Calculated properties

Calculations on 1T'-TaTe2 (space group C2/m) with rVV10 yield a density of states within about 0.4 eV of the Fermi energy of 0.419 states/eV per atom.
With rVV10, we obtain for a neutral Si-on-Pt antisite in PtPdNi2Si2 (space group P4mm) (24-atom cell) a density of states within about 0.4 eV of the Fermi energy of 0.321 states/eV per atom.
With r2SCAN+SOC, we obtain for a neutral La_Ga center (9-fold site) in Ga4Pt6La (space group P-6m2, No. 187) (33 atoms/cell) a density of states within about 0.4 eV of the Fermi energy of 0.363 states/eV per atom.
With PBEsol, we obtain for Ni3Cu4Mo (space group Pmm2, No. 25) a density of states within about 0.4 eV of the Fermi energy of 0.930 states/eV per atom, a VRH shear modulus G of 66.51 GPa, a Young's modulus E in the Hill approximation of 179.5 GPa, a maximum phonon frequency at Γ (simulation cell) of 312.4 1/cm, a Voigt-Reuss-Hill Poisson ratio ν_VRH of 0.349 and a polycrystalline longitudinal sound velocity of 5.513 km/s.
With r2SCAN, we obtain for a Si_B center (site 1 of 2) in Fe2B2O5 (space group P-1, No. 2) (1/8 substitution) a density of states within about 0.4 eV of the Fermi energy of 0.126 states/eV per atom, a spin polarization near the Fermi level of -100 %, a total magnetic moment per cell of 31 μ_B and a highest spin magnetic moment among all atomic sites of 3.537 μ_B.
Calculations on CoIr2Zr (space group C2/m, No. 12) with optB88-vdW+SOC yield a density of states within about 0.4 eV of the Fermi energy of 0.997 states/eV per atom.
Calculations on Cu2UAs2 (space group P-3m1, No. 164) with PBEsol yield a density of states within about 0.4 eV of the Fermi energy of 1.022 states/eV per atom, a spin polarization near the Fermi level of 91.05 % and a highest spin magnetic moment among all atomic sites of 1.831 μ_B.
Calculations on a neutral Ge_Ga center (5-fold site) in Ga3Zn4Ba2Ge (space group C222, No. 21) (30 atoms/cell) with HSE06 yield a density of states within about 0.4 eV of the Fermi energy of 0.345 states/eV per atom.
With HSE06, we obtain for a Mn_Pt center (site 3 of 4) in β-Pt3Nb (1/24 substitution) a density of states within about 0.4 eV of the Fermi energy of 0.357 states/eV per atom, a spin polarization near the Fermi level of -9.21 %, a total magnetic moment per cell of 4.129 μ_B and a highest spin magnetic moment among all atomic sites of 4.245 μ_B.
Calculations on an O_N center (next to 3 V and 3 W) in WV2CrN4 (space group P-6m2, No. 187) (1/16 substitution) with HSE06 yield a density of states within about 0.4 eV of the Fermi energy of 0.441 states/eV per atom.
With HISS, we obtain for Zn3Au4Ti (space group P4/mmm, No. 123) a density of states within about 0.4 eV of the Fermi energy of 0.352 states/eV per atom.
Calculations on a neutral Y_Mg center in Y2MgN (space group P6_3/mmc, No. 194) (32 atoms/cell) with HSEsol yield a density of states within about 0.4 eV of the Fermi energy of 0.726 states/eV per atom.
Calculations on Ni4PdMn (space group F-43m, No. 216) with r2SCAN-L yield a density of states within about 0.4 eV of the Fermi energy of 1.253 states/eV per atom, a spin polarization near the Fermi level of -46.48 % and a highest spin magnetic moment among all atomic sites of 3.800 μ_B.
With LDA, we obtain for a Ga_B center in Pt4BaB4 (space group I4/m, No. 87) (1/12 substitution) a density of states within about 0.4 eV of the Fermi energy of 0.267 states/eV per atom.
With MS-B86bl, we obtain for Hf2Ge (space group I4/mcm, No. 140) a density of states within about 0.4 eV of the Fermi energy of 0.430 states/eV per atom.
With r2SCAN, we obtain for an Au_Pt center in PtBaN (space group P4_2/mmc, No. 131) (1/8 substitution) a density of states within about 0.4 eV of the Fermi energy of 0.332 states/eV per atom.